Compound & System & Method & Remark & Result \\
\hline
a bilayer of HfSSe (Se-Hf-S from the bottom) on ZrS2 sliding from AbC AbC to AbC BcA stacking & sites lettered from the bottom, anions in capitals, strained to a common lattice & LDA & not checked against measurements; the LDA lacks long-range dispersion & interlayer binding energy (in AbC AbC stacking) 13.69 meV/Å² \\
stack of α-In2Se3 (fourfold side down), α-In2Se3 (fourfold side up) and α-In2Se3 (fourfold side down) (bottom to top) in AbBcA BcAaB AbBcA stacking & sites lettered from the bottom, anions in capitals & optB86b-vdW & not checked against measurements; sensitive to the choice of valence shells & interlayer binding energy (per interface) 19.60 meV/Å² \\
bilayer MoSSe along the AbA BcB → AbA CaC sliding path (bottom layer S-Mo-Se, top layer Se-Mo-S, read upward) & at +2% biaxial strain, sites lettered from the bottom, anions in capitals & optB86b-vdW & not checked against measurements; sensitive to the choice of valence shells & interlayer binding energy 24.40 meV/Å²; sliding barrier 16.28 meV per unit cell; sliding barrier per area 1.737 meV/Å²; peak interlayer shear stress 464 MPa \\
a bilayer of H-WSeTe (Se-W-Te from the bottom) on H-WSeTe (Te-W-Se from the bottom) sliding from AbA BcB to AbA CaC stacking & sites lettered from the bottom, anions in capitals & rev-vdW-DF2 & not checked against measurements; sensitive to the choice of valence shells & interlayer binding energy 22.79 meV/Å²; sliding barrier 19.62 meV per unit cell; sliding barrier per area 1.944 meV/Å²; peak interlayer shear stress 500 MPa \\
a bilayer of α-In2Se3-type Al2Se3 (fourfold side up) on α-In2Se3-type Al2Se3 (fourfold side down) sliding from AbBcA BcAaB to AbBcA CaBbC stacking & sites lettered from the bottom, anions in capitals & LDA & not checked against measurements; the LDA lacks long-range dispersion & interlayer binding energy (in AbBcA BcAaB stacking) 9.18 meV/Å² \\
5-monolayer-thick WS2 film stacked AbA/BcB/AbA/BaB/AcA from bottom to top & sites lettered from the bottom, anions in capitals & rev-vdW-DF2 & not checked against measurements; this method probably binds layers somewhat too strongly & interlayer binding energy (per interface) 22.62 meV/Å² \\
bilayer of GaSe-type In2SeTe (Se-In-In-Te from the bottom) sliding from AbbA BccB to AbbA CaaC stacking & sites lettered from the bottom, anions in capitals & optB86b-vdW & not checked against measurements; sensitive to the choice of valence shells & interlayer binding energy (in AbbA BccB stacking) 18.95 meV/Å²; sliding barrier (out of AbbA BccB stacking) 25.80 meV per unit cell; sliding barrier per area (out of AbbA BccB stacking) 1.714 meV/Å²; sliding barrier (out of AbbA CaaC stacking) 19.34 meV per unit cell; peak interlayer shear stress (out of AbbA BccB stacking) 347 MPa \\
SnSSe (S-Sn-Se from the bottom) on ZrSe2 bilayer sliding from AbC AbC to AbC BcA stacking & sites lettered from the bottom, anions in capitals, strained to a common lattice & optB86b-vdW & not checked against measurements; rough, as the gap is nearly or fully closed; sensitive to the choice of valence shells & interlayer binding energy (in AbC AbC stacking) 22.13 meV/Å²; sliding barrier (out of AbC AbC stacking) 33.58 meV per unit cell; sliding barrier per area (out of AbC AbC stacking) 2.747 meV/Å²; sliding barrier (out of AbC BcA stacking) 6.51 meV per unit cell; peak interlayer shear stress (out of AbC AbC stacking) 525 MPa \\
a 6-layer stack of BN in Ab Bc Ca Ab Ca Bc stacking & sites lettered from the bottom, anions in capitals & r2SCAN+rVV10 & not checked against measurements & interlayer binding energy (per interface) 21.70 meV/Å² \\
bilayer of MoSiGeN4 (N-Ge-N-Mo-N-Si-N from the bottom) on WSi2N4 sliding from AbBcBbA BaAcAaB to AbBcBbA CbBaBbC stacking & sites lettered from the bottom, anions in capitals, strained to a common lattice & optB86b-vdW & not checked against measurements; this method probably binds layers somewhat too strongly & interlayer binding energy (in AbBcBbA BaAcAaB stacking) 28.72 meV/Å²; sliding barrier (out of AbBcBbA BaAcAaB stacking) 36.35 meV per unit cell; sliding barrier per area (out of AbBcBbA BaAcAaB stacking) 4.890 meV/Å²; sliding barrier (out of AbBcBbA CbBaBbC stacking) 1.09 meV per unit cell \\
a 4-layer stack of MoS2 in AbA BcB CaC BcB stacking & sites lettered from the bottom, anions in capitals & rev-vdW-DF2 & not checked against measurements; this method probably binds layers somewhat too strongly & interlayer binding energy (per interface) 22.66 meV/Å² \\
bilayer of α-In2Se3-type In2S3 (fourfold side down) on α-In2Se3-type In2S3 (fourfold side up) sliding from AcBbA BaAcB to AcBbA CbBaC stacking & sites lettered from the bottom, anions in capitals & rev-vdW-DF2 & not checked against measurements; a layer's own planes slip at some shifts, so it may keep its form only by symmetry; this method probably binds layers somewhat too strongly & interlayer binding energy (in AcBbA CbBaC stacking) 15.73 meV/Å² \\